Task: estimate the r2SCAN-L result for a substitutional Hf impurity at the Co site in Co₃Si (cobalt silicide) in No. 194 (1-in-18 replacement).
Answer: DOS near EF (about ±0.4 eV) 1.185 states/eV per atom

Task: estimate the optB88-vdW result for a substitutional Sn impurity at the Ga site (5-fold site) in La-Ir-Pt-Ga compound LaIrPtGa₂ in No. 67 (1-in-12 replacement).
Answer: DOS near EF (about ±0.4 eV) 0.534 states/eV per atom

Task: estimate the HISS result for Y₆As₃TeS₂ in No. 12.
Answer: DOS near EF (about ±0.4 eV) 0.277 states/eV per atom

Q: What does DFT-HSE06 give for a neutral W antisite on the vanadium site in Nb₂VWC₃ (niobium vanadium tungsten carbide) in No. 160 (28 atoms per supercell)?
A: The DOS near EF (about ±0.4 eV) is 0.282 states/eV per atom.

Q: What does DFT-HSE06 give for TaW2N3 in P3m1?
A: The DOS near EF (about ±0.4 eV) is 0.494 states/eV per atom.

Q: What does GAM give for the Sr-Pd-Au compound Sr₃Pd₈Au in No. 12?
A: The DOS near EF (about ±0.4 eV) is 0.629 states/eV per atom.

Q: What does SCAN+rVV10 give for a substitutional Sr impurity at the Ba site (site 2 of 2) in Ba₃Fe₂AlO₉ (barium iron aluminum oxide) in No. 164 (1-in-9 replacement)?
A: The DOS near EF (about ±0.4 eV) is 0.221 states/eV per atom, the DOS spin polarization near EF is 16.38 %, the net μ_spin per cell is 21.04 μB and the highest spin magnetic moment among all atomic sites is 3.855 μB.

Q: What does DFT-r2SCAN give for the Ti-Nb-Ni compound Ti₂Nb₄Ni₉ in No. 8?
A: The DOS near EF (about ±0.4 eV) is 0.902 states/eV per atom.

Q: What does DFT-r2SCAN give for a substitutional Nb impurity at the Ta site in Ta-V-W-Mo compound TaVW₄Mo₂ in No. 115 (1-in-4 replacement)?
A: The DOS near EF (about ±0.4 eV) is 0.435 states/eV per atom.

Q: What does DFT-PBEsol give for a substitutional Nb impurity at the W site (7-fold site) in MoW₂O₈ (molybdenum tungsten oxide) in No. 38 (1-in-6 replacement)?
A: The DOS near EF (about ±0.4 eV) is 0.248 states/eV per atom.

Q: What does HSEsol give for a neutral Pt antisite on the Pd site in Y-Pt-Pd-Sn compound Y₃PtPd₂Sn₃ in No. 157 (27 atoms per supercell)?
A: The DOS near EF (about ±0.4 eV) is 0.290 states/eV per atom.

Q: What does DFT (LDA) give for a neutral B interstitial in TaWRu6 in P4/mmm (32-atom cell)?
A: The DOS near EF (about ±0.4 eV) is 0.907 states/eV per atom.